At the DFT (r2SCAN) level, BaSrCa2O2Te2 (#156) (under biaxial strain of +2.4% in the (0001) plane) shows a frequency of the lowest Γ-point optical mode (negative values denote imaginary frequencies) of 48.19 cm⁻¹, an average ε∞ of 4.192, an orientationally averaged refractive index in the long-wavelength limit of 2.047 and a birefringence (ne − no) of -0.019.
At the DFT-PBEsol level, HfTiMoZn (#216) shows a frequency of the lowest Γ-point optical mode (negative values denote imaginary frequencies) of 158.6 cm⁻¹, an electron-phonon coupling strength λ of 0.779 and a conduction-electron mean free path at room temperature of 2.334 nm.
At the hybrid DFT (HSE06) level, Cu3Sc3SiSe8 (#81) (under biaxial strain of -2.4% in the (001) plane) shows a frequency of the lowest Γ-point optical mode (negative values denote imaginary frequencies) of 37.05 cm⁻¹.
At the PET-OMat-S (machine-learned potential) level, Cu2HgSiS4 (Pc) shows a frequency of the lowest Γ-point optical mode (negative values denote imaginary frequencies) of 36.42 cm⁻¹.
At the DFT (LDA) level, NbCdI4 (C2/m) shows a frequency of the lowest Γ-point optical mode (negative values denote imaginary frequencies) of 49.85 cm⁻¹.
According to DFT (r2SCAN), YCu2GeSi (#107) has a frequency of the lowest Γ-point optical mode (negative values denote imaginary frequencies) of 91.03 cm⁻¹.
According to rVV10, BiSbSTe2 (#8) (+2% [010] uniaxial strain) has a frequency of the lowest Γ-point optical mode (negative values denote imaginary frequencies) of -34.80 cm⁻¹.
According to DFT-PBEsol, NaCN (Pnma) (remark: doubtful: two programs disagree under PBEsol) has a frequency of the lowest Γ-point optical mode (negative values denote imaginary frequencies) of 30.12 cm⁻¹.
According to DFT-PBEsol, HfTiSi4C6 (#8) has a frequency of the lowest Γ-point optical mode (negative values denote imaginary frequencies) of 133.5 cm⁻¹.
According to HISS, VNiIrPt (Pmmm) (remark: doubtful) has a frequency of the lowest Γ-point optical mode (negative values denote imaginary frequencies) of 127.2 cm⁻¹.
According to PET-MAD-S 1.6 (machine-learned potential), SrPb2Bi (#123) has a frequency of the lowest Γ-point optical mode (negative values denote imaginary frequencies) of 28.35 cm⁻¹.
At the PET-OMAD-S (machine-learned potential) level, BaPdZn2 (#160) shows a frequency of the lowest Γ-point optical mode (negative values denote imaginary frequencies) of 53.44 cm⁻¹.
According to DFT (r2SCAN), Ba2AlTaO6 (Fm-3m) (at 10 GPa) has a frequency of the lowest Γ-point optical mode (negative values denote imaginary frequencies) of 152.6 cm⁻¹, a mean κ_lat (T = 300 K) of 14.95 W/(m K) and an average κL at room temperature (isotopically pure) of 15.04 W/(m K).
At the DFT-PBEsol level, InGa6As7 (I-4m2) shows a frequency of the lowest Γ-point optical mode (negative values denote imaginary frequencies) of 41.51 cm⁻¹, a mean κ_lat (T = 300 K) of 18.64 W/(m K), a basal-plane (⊥ c) lattice thermal conductivity at room temperature of 21.86 W/(m K) and an average κL at room temperature (isotopically pure) of 18.84 W/(m K).
At the DFT-PBEsol level, Ga4AlAs2Sb3 (#44) shows a frequency of the lowest Γ-point optical mode (negative values denote imaginary frequencies) of 48.58 cm⁻¹, a mean κ_lat (T = 300 K) of 17.16 W/(m K) and an average κL at room temperature (isotopically pure) of 17.38 W/(m K).
According to hybrid DFT (HSE06), Sn3Ge2Si3 (#156) has a frequency of the lowest Γ-point optical mode (negative values denote imaginary frequencies) of 37.40 cm⁻¹.